Computed values

crystal  space group  system  theory  remark  result
Ta3 W1  #123  -  DFT (PBE)  -  mean atomic volume 17.6 Å³/atom
Br6 Cr1 Fe1  -  2D form, both in-plane lattice constants changed by +1.6%  rSCAN  not the ground state  magnetization M 1.00 μB/atom
W2RuFe3  Ama2  +1% biaxial strain in the (010) plane  WC  doubtful  magnetization M 0.33 μB/atom
Ge1 Pt2 Si1  #26  -  PET-MAD-S 1.6 (machine-learned potential)  -  mean atomic volume 15.8 Å³/atom
La1 O2 S1 Ti1  #123  -  AM05  -  average DOS within approximately ±0.2 eV of the Fermi level 0.367 states/eV per atom
pyrite-type PdSe2  -  -  PW91  -  average DOS within approximately ±0.4 eV of the Fermi level 0.571 states/eV per atom
Ba2 Fe1 O6 Sn1  #123  -2.25% [001] uniaxial strain, lateral dimensions fixed  DFT (PBE)  -  largest atomic spin magnetic moment 3.078 Bohr magnetons
Ho1 Ni2 Sn2  #129  -  DFT (PBE)  -  unit-cell parameter a 4.352 Å; c 10.20 Å
Mo1 S4 W1  -  2D form  DFT (PBE)  -  CBM effective mass 0.43 m_0
Ge2 S5 Sc2  #164  -  B3LYP  -  calculated band gap 2.00 eV
Ge1 Si1  #156  uniaxial [1-100] strain of -0.5%  DFT-LDA  -  avg. transverse strain ε_T 0.098 %
P2 Pd3 S8  #164  -1% equibiaxial strain in (0001)  DFT (r2SCAN)  -  CBM effective mass 1.10 m_0